Q: What does LDA give for an atomically thin sheet of MoS2?
A: The EA is 4.31 eV.